Computed values

Within r²SCAN + spin-orbit coupling, electrons in RbSr2Nb3O10 [P4/mmm] is found to have a maximum S²σ/τ at 300 K of 3.9 ×10¹⁰ W/(m K² s), a maximum S²σ/τ at 600 K of 7.5 ×10¹⁰ W/(m K² s) and a maximum S²σ/τ at 900 K of 12 ×10¹⁰ W/(m K² s).